Compound  Symmetry  System  Method  Remark  Result
the gas-phase dissociative electron attachment e⁻ + (CF3)2CHOH → CF3CHCF3⁻ + OH  -  parent molecule: hexafluoroisopropanol  PBE0-D3(BJ)//ωB97X-D3(BJ)  not checked against measurements  thermochemical threshold energy at 0 K 1.46 eV
fluorine-passivated Si(100)-2×1 surface with one fluorine atom on each dimer atom  -  etch step (*Si)2(*SiF)Si• + XeF2(g) → (*Si)2(*SiF)SiF + XeF(g) (the dangling bond taking F from XeF2), 1.18 nm² cell  r²SCAN+rVV10  its k-points omit Γ, so the gap may be too wide  highest occupied level of the slab (before the step, relative to vacuum) -6.46 eV; lowest unoccupied level of the slab (before the step, relative to vacuum) -5.38 eV; highest occupied level of the slab (after the step, with any gaseous product gone, relative to vacuum) -6.77 eV; lowest unoccupied level of the slab (after the step, with any gaseous product gone, relative to vacuum) -5.34 eV
hcp cesium  -  r2SCAN structure  r²SCAN + Boltzmann transport with a constant mean free path  not checked against measurements  transverse orbital magnetoresistance Δρ/ρ (averaged over three axes, with field times mean free path at 100 T nm) 0.10 %; transverse orbital magnetoresistance Δρ/ρ (averaged over three axes, with field times mean free path at 1000 T nm) 1.7 %; longitudinal orbital magnetoresistance Δρ/ρ (averaged over three axes, with field times mean free path at 100 T nm) 0.039 %; longitudinal orbital magnetoresistance Δρ/ρ (averaged over three axes, with field times mean free path at 1000 T nm) 0.62 %
Si3N4(0001) (β phase, NH2: 6.0 nm⁻², NH: 6.0 nm⁻²)  -  Ta atom (in Cl4H5HfN3Ta; bonded to 2 N and 4 Cl) of the adsorbed product of the step Hf-N-H* + TaCl5 → Hf-N-TaCl4* + HCl (earlier: HfCl4 binds at N-H and loses Cl as HCl, then NH3 replaces the grafted group's Cl with NH2, releasing HCl (three times)), coverage 0.67 per nm²  r²SCAN+rVV10  the product may have lower forms  shortest bond length Ta-N 1.90 Å; longest bond length Ta-N 2.24 Å; shortest bond length Ta-Cl 2.34 Å; longest bond length Ta-Cl 2.42 Å; height above the adsorbate-free surface's top heavy atom 3.1 Å
an SnS-type monolayer of SnSe  -  at -2% strain along the zigzag axis with the other axis held, relaxed from a polar start  HSE06 on r²SCAN+rVV10 geometries  not checked against measurements  computed band gap 1.43 eV
ferroelectric lithium niobate  R3c, rhombohedral  interstitial Cr atom (Cr_i)  r²SCAN with HSE06 band edges  a lower state may be missing; less sure for a partly filled d or f shell; the host's gap is unsure; the guest may have taken a host atom's site  transition level above valence band (+3/+2) 4.17 eV; transition level below conduction band (+3/+2) 0.86 eV
gaseous Ru(C2H4)(CO)3  -  name: tricarbonyl(ethylene)ruthenium  ωB97X-D3(BJ)  -  Hirshfeld charge on the Ru atom 0.23 e; Hirshfeld charge on the ethylene ligand -0.02 e; least positive Hirshfeld charge on one carbonyl ligand -0.08 e; most positive Hirshfeld charge on one carbonyl ligand -0.05 e
(101) surface of α-cristobalite SiO2 with 4.9 single silanols per nm², after replacing 0.6 OH per nm² with F  -  1.63 nm² cell  HSE06//r²SCAN+rVV10  -  shift of the vacuum level from the unmodified surface (against the potential deep in the slab) 0.07 eV
transition state of the gas-phase oxidative addition WCp2 + CH3OH → WH(CH3O)Cp2  -  triplet path  ωB97X-D3(BJ)  -  magnitude of the imaginary frequency 910 cm-1; total Hirshfeld charge on the first reactant's atoms 0.33 e; net spin population on the first reactant's atoms 1.59
NiAl (nickel monoaluminide)  Pm-3m, cubic  self-supporting film (orientation (110), thickness 3.04 nm), 15 atomic layers, with 8.6 N atoms/nm² adsorbed in an ordered layer on the top face, 300 K, current along [1-10]  RPBE on rescaled r²SCAN geometries  not checked against measurements  ballistic conductance per width (Fermi level shifted by -0.2 eV) 23.7 G₀/nm; ballistic conductance per width (Fermi level shifted by -0.1 eV) 24.2 G₀/nm; ballistic conductance per width (Fermi level shifted by +0.1 eV) 24.3 G₀/nm; ballistic conductance per width (Fermi level shifted by +0.2 eV) 24.9 G₀/nm
neutral Si atom interacting with a neutral Xe atom in vacuum  -  lowest electronic state found, relative to the separate atoms  scalar-relativistic Hartree-Fock  not checked against measurements  interaction energy (0.6 Å apart) 850.3 eV; interaction energy (0.7 Å apart) 521.5 eV; interaction energy (0.8 Å apart) 327.8 eV; interaction energy (0.9 Å apart) 216.1 eV; interaction energy (1 Å apart) 148.8 eV; interaction energy (1.1 Å apart) 105.4 eV
wurtzite GaN alloyed with Gd at 16.7% of the cation sites  -  (0001) film at -3% biaxial strain, one quasi-random Ga40Gd8N48 cell, uniform polarization reversal through the layered hexagonal structure  GGA-PBEsol  -  spontaneous polarization (half the charge switched along c) 134.3 μC/cm²
SiC  P63mc  interstitial Li at the single Shockley stacking fault (4,2) on (0001), 6H polytype, Zhdanov numbers counted towards the Si face, charge +1  r²SCAN  -  Bader charge of Li (on the lowest site in or beside the fault) 0.81 e; distance from Li to its nearest atom (on the lowest site in or beside the fault) 1.888 Å; Bader charge of Li (far from the fault) 0.81 e; distance from Li to its nearest atom (far from the fault) 1.889 Å
monoclinic ZrO2  P21/c  C on O's site, charge -2, on the O site with 4 Zr at 2.15 to 2.27 Å, atom: C with 4 Zr at 2.12 to 2.17 Å and 3 O at 2.64 to 2.73 Å, part of the defect  PBEsol ΔSCF on r²SCAN geometries  such values missed their lab check; less sure, as charge may have moved towards the hole  core-level C 1s binding-energy shift (relative to interstitial C at charge +4) -11.09 eV
polar orthorhombic (Pca21) Hf0.5Zr0.5O2 with Ce on 6.25% of the cation sites  -  (111) film at -2% biaxial strain, one quasi-random Hf15Zr15Ce2O64 cell  r²SCAN+rVV10  not checked against measurements  lattice constant a 5.217 Å; lattice constant b 5.038 Å; lattice constant c 5.066 Å
Co substituting for Si at the coincidence interface of Si-terminated CoSi2(111) with N-terminated wurtzite AlN(000-1)  -  one antisite atom per 1.10 nm², matched at 9:13 surface cells, rotated by 13.9°, AlN strained by 0.7% and 0.7%  GGA-PBEsol  the same calculation in r2SCAN missed its lab check; an idealized interface, with no sites tried inside the AlN; the conductor would break within itself first  Rice-Wang change in the work of separation per antisite atom (negative if embrittling) (antisite atom on the CoSi2 fracture surface) -0.65 eV
inverse spinel zinc orthostannate  P4122, tetragonal  La incorporated on the Zn sublattice (LaZn), on the 4c site with 4 O neighbours at a mean 1.99 Å  DD-RSH-CAM + a hydrogenic model with r²SCAN's band mass  less sure for a partly filled d or f shell; the host's gap may be too wide; this method missed its lab check  transition level above valence band (+1/0) 4.75 eV; transition level below conduction band (+1/0) 0.03 eV
cyclo-CH(CH2CH3)CH2CH2CH2CH2CH2_ads at the Mo(110) surface  -  -  rev-vdW-DF2  -  zero-point energy change on adsorption -0.09 eV; net Bader charge on the adsorbate -0.08 e; work function change on adsorption (one adsorbate per 1.12 nm²) -0.84 eV; highest harmonic wavenumber of the adsorbate 3013 cm-1
reaction Si2* → 2 Si* on Co/Si-terminated CoSi(100)  -  -  harmonic transition-state theory on optB88-vdW//rev-vdW-DF2  the same calculation in rev-vdW-DF2 missed its lab check on barriers; the saddle has no imaginary mode on a rigid slab  log10 of the forward rate constant in s⁻¹ (200 °C) 9.8; log10 of the forward rate constant in s⁻¹ (300 °C) 10.3; log10 of the forward rate constant in s⁻¹ (400 °C) 10.7; log10 of the backward rate constant in s⁻¹ (300 °C, per site at unit coverages) 12.7
hexagonal lanthanum oxide  -  oxygen–lanthanum divacancy (VO–VLa), charge -2, spin 1/2, on the O site with 4 La at a mean 2.39 Å, about Cs symmetry, nucleus: La with 6 O at 2.35 to 2.66 Å, 4.02 Å from the atom with the most spin, mean of 2 alike  DD-PBE0 on HSE06 geometries  the isotropic part lacks core polarization  isotropic ¹³⁹La hyperfine coupling a 265 MHz; axial ¹³⁹La hyperfine coupling b (A∥ = a + 2b) 25.6 MHz
clean Si-Co-Si trilayer-terminated CoSi2(111)  -  C atom (in CO; bonded to O, and to Co of the surface) of reacted COS (split into CO (on Co) and S (on Co and Si)), coverage 0.91 per nm²  r²SCAN ΔSCF on r²SCAN+rVV10 geometries  not checked against measurements; other products may be lower  core-level C 1s binding-energy shift (relative to C bonded to O and S in gaseous COS, after adding the adsorbate-free surface's work function) -4.10 eV; initial-state part of the C 1s shift (relative to C bonded to O and S in gaseous COS, after adding the adsorbate-free surface's work function) -0.30 eV; final-state (screening) part of the C 1s shift (relative to C bonded to O and S in gaseous COS, after adding the adsorbate-free surface's work function) -3.80 eV
amorphous multicomponent oxide with In, Ga and Zn cations in a mole ratio of 2:3:1  -  Ga atom (bonded to 4 O; 3.46 Å from the defect) at an O vacancy (charge +2; the missing O was bonded to 1 In, 1 Ga and 1 Zn; nearest metals In at 2.8 Å, Zn at 2.9 Å, Ga at 3.1 Å, In at 3.3 Å and Ga at 3.5 Å)  LAK on r²SCAN geometries  such values missed their lab check; a learned potential made the glass; includes a lasting rearrangement of the glass  quadrupole coupling C_Q of ⁷¹Ga -10.4 MHz
the reaction Ta(N(CH3)2)3N* → Ta(N(CH3)2)2N* + N(CH3)2* on N-terminated ε-TaN(10-11)  -  -  r²SCAN+rVV10//rev-vdW-DF2  the same calculation in rev-vdW-DF2 missed its lab check  activation barrier from the adsorbed reactant 0.29 eV
wurtzite gallium nitride  -  vacancy–F defect pair (VGa–FN), charge 0, spin 1/2, about C1 symmetry, nucleus: N with 4 Ga at 1.95 to 1.96 Å, 2.98 Å from the atom with the most spin  HSE06  -  isotropic ¹⁴N hyperfine coupling a 4.68 MHz; axial ¹⁴N hyperfine coupling b (A∥ = a + 2b) 2.15 MHz; quadrupole coupling eQVzz/h of ¹⁴N 0.10 MHz; field-gradient asymmetry η 0.58; net spin on the atom (in its Voronoi cell) 0.037 electrons; net s spin on the atom (in its PAW sphere) 0.002 electrons
Ir (iridium)  Fm-3m, cubic  V substituting for Ir at an intrinsic stacking fault (ISF) on (111)  r²SCAN  not checked against measurements  segregation energy (on the site nearest the fault plane, negative if bound) -0.291 eV
zinc blende indium phosphide  F-43m, cubic  Bi incorporated on the P sublattice (BiP), neutral, 1e20 defects/cm³  HSE06 (partly with r²SCAN force constants) + T-matrix and Boltzmann transport  the same calculation in r2SCAN missed its lab check  mean phonon-defect scattering rate from the mass change alone (0.5 THz) 0.12 ns⁻¹; mean phonon-defect scattering rate from the mass change alone (1 THz) 3.9 ns⁻¹; mean phonon-defect scattering rate from the mass change alone (1.5 THz) 75 ns⁻¹; mean phonon-defect scattering rate from the mass change alone (2 THz) 32 ns⁻¹; mean phonon-defect scattering rate from the mass change alone (3 THz) 16 ns⁻¹
Mn on Mo's site beside a vacancy of Te in free-standing monolayer 2H-MoTe2  -  -  r²SCAN+rVV10  not checked against measurements  formation energy when neutral (from α-Mn, bcc Mo and solid Te) 2.57 eV
clean (0001) surface of Ru  -  reaction Et* + H* → C2H6 (ligand's removal by adsorbed hydrogen; following C2H6 → Et* + H*), 1.01 nm² cell  r²SCAN+rVV10  not checked against measurements  reaction energy (to the separated products) 0.73 eV; reaction energy (to the adsorbed products, before desorption) 0.36 eV; desorption energy of the gaseous product 0.38 eV
reaction HI* + O* → OH* + I* on Rh(111)  -  -  optB88-vdW//rev-vdW-DF2  the same calculation in rev-vdW-DF2 missed its lab check; a lower minimum lies just before the saddle; the top lies below the separated reactants or products  activation barrier from the separately adsorbed reactants -0.01 eV
Al(CH3CH(CH2)CH3)3 adsorbed on Al-terminated Al3Ti(110)  -  -  r²SCAN+rVV10//rev-vdW-DF2  the same calculation in rev-vdW-DF2 missed its lab check on binding energies  harmonic free energy of adsorption at 10 Pa (200 °C) 0.36 eV; harmonic free energy of adsorption at 10 Pa (300 °C) 0.67 eV; harmonic free energy of adsorption at 10 Pa (400 °C) 0.97 eV
Nb-doped 2H-MoSe2 (P63/mmc) with 4.17% of Mo sites substituted (6.7×10²⁰ cm⁻³)  -  bulk layered crystal, periodic array of neutral dopants, at the undoped r2SCAN+rVV10 lattice, no spin-orbit coupling  r²SCAN on r²SCAN+rVV10 geometries  the same calculation in HSE06 missed its lab check  optical effective mass (undoped host with as many holes in rigid bands) 1.00 m_e; unscreened plasma energy (undoped host with as many holes in rigid bands) 0.963 eV
indium zinc oxide (amorphous, 1 In per 5 Zn)  -  Zn atom (neighbours O at 2.06, 2.07, 2.07, 2.11 and 2.23 Å; nearest metal Zn at 2.81 Å; 4.23 Å from the defect) at an O vacancy (charge +1; the missing O was bonded to 3 In; nearest metals In at 2.0 Å, In at 2.0 Å, In at 2.2 Å, Zn at 3.2 Å and Zn at 3.2 Å)  r²SCAN  a learned potential made the glass; it may ionize in a larger cell; this form is never the stable one in HSE06  net s spin on the atom (in its PAW sphere) 0.002 electrons; net p spin on the atom (in its PAW sphere) 0.002 electrons; net d spin on the atom (in its PAW sphere) 0.002 electrons